* yttrium aluminum oxide YAlO₃ (space group Imma, No. 74), +0.75% uniaxial strain along [001]: DFT (PBEsol) (remark: without LO-TO splitting) top zone-centre optical mode 755 cm^-1
* half-Heusler NbFeBi (space group F-43m): PET-OMat-S (machine-learned potential) (remark: without LO-TO splitting) top zone-centre optical mode 243 cm^-1